[LC-ωPBE-D3(BJ)/SMD//B3LYP-D4] HF2⁻-induced splitting of Ga(OH)2(H2O)-NHGa(OH)2(H2O) (GaN model cluster) at its Ga–N bond under aqueous conditions, 3 additional explicit waters, etchant concentration 1 mol/L, via initial coordination of the entering group to the metal (remark: this method missed its lab check; the change with temperature is unreliable; the metal has fewer neighbors than in many solids, so may react far more easily than its film; the metal may hold too few waters; ωB97M-V's barriers on metals are below measured ones; forms with a further bridge, which can be much lower, were left out): base-10 logarithm of the per-bond Eyring rate in s⁻¹ at 80 °C and an etchant concentration of 1 mol L⁻¹ = 4.3
[r2SCAN ΔSCF on HSE06 geometries] pseudomorphic Al0.25Ga0.75N/GaN(0001), Ga atom (bonded to 3 N at 1.88 Å and 1 H at 1.95 Å; bonded to the added H; 4.3 Å into the GaN from the interface at the Ga face (0001) of GaN) at interstitial H (charge +1; 2.4 Å into the GaN from the interface at the Ga face (0001) of GaN) in a stack (remark: atoms' shifts narrowly missed their lab check; one small model of the interface; the alloy is an ordered stand-in): Ga 2p binding energy shift referenced to the average in the interior of defect-free GaN = 1.13 eV
[r2SCAN] zinc-blende gallium(III) arsenide, Mg_Ga-Ga_As pair, charge -1, atom: Mg with 3 As at 2.52 to 2.53 Å and 1 Ga at 2.93 Å, part of the defect: ground-state partial charge on magnesium from Bader analysis = 1.50 e
[r2SCAN] copper (Cu) (Fm-3m), brittle cleavage along a (100) sheet of Te solutes occupying Cu lattice sites, 1 Te per 4 primitive in-plane unit cells (planar density 3.92 × 10¹⁴ cm⁻²), electrically neutral cell, fracture plane between layers initially 1.79 Å apart (remark: not checked against measurements): relaxed work of separation W_sep (both surfaces combined) = 1.779 J/m²